Task: estimate the r2SCAN meta-GGA result for ScVSi₂ (Pmma).
Answer: average DOS within approximately ±0.2 eV of the Fermi level 0.779 states/eV per atom

Task: estimate the revPBE result for MoP (P-6m2) (-2% biaxial strain in the (0001) plane).
Answer: average DOS within approximately ±0.2 eV of the Fermi level 0.374 states/eV per atom, mean Fermi velocity ⟨vF⟩ 6.403 10⁵ m/s, E(ε) − E(0) 13.27 meV per atom and avg. in-plane stress (+ = tension) -7.457 GPa

Task: estimate the r2SCAN meta-GGA result for Sr₂FeNbO₆ (P4/mmm) (biaxially strained by +1.5% in the (110) plane).
Answer: average DOS within approximately ±0.2 eV of the Fermi level 0.146 states/eV per atom, spin polarisation near the Fermi level -55.20 %, highest spin magnetic moment among all atomic sites 4.016 μ_B, E(ε) − E(0) 4.927 meV per atom and avg. in-plane stress (+ = tension) 4.314 GPa

Q: What does GGA-PBEsol give for Sn₂Si₃CGe₄ (Imm2) (+2% biaxial strain parallel to (001), zero out-of-plane strain)?
A: The average DOS within approximately ±0.2 eV of the Fermi level is 0.112 states/eV per atom, the E(ε) − E(0) is 8.982 meV per atom and the avg. in-plane stress (+ = tension) is 3.330 GPa.

Q: What does DFT-LDA give for HfSi3C2Ge2 (P3m1) (remark: doubtful)?
A: The average DOS within approximately ±0.2 eV of the Fermi level is 0.128 states/eV per atom.

Task: estimate the GFN1-xTB (tight binding) result for a nanosheet of NbWS₄ (biaxially strained in plane by +1%).
Answer: average DOS within approximately ±0.2 eV of the Fermi level 0.842 states/eV per atom, E(ε) − E(0) 2.286 meV per atom and mean in-plane 2D stress (positive = tensile) 0.957 N/m

Task: estimate the GGA-PBE result for Pt₂Al₃ (P3̄m1).
Answer: average DOS within approximately ±0.2 eV of the Fermi level 0.173 states/eV per atom

Task: estimate the GGA-PBE result for MnP-type PdGe (Pnma) (remark: doubtful: the k-mesh, or the interpolation on it, may be too coarse).
Answer: average DOS within approximately ±0.2 eV of the Fermi level 0.258 states/eV per atom